Calculated properties

Calculations on Ti3Tc2Ag7 in P4/mmm with r2SCAN yield a ρ(300 K) of 13.9 μΩ cm.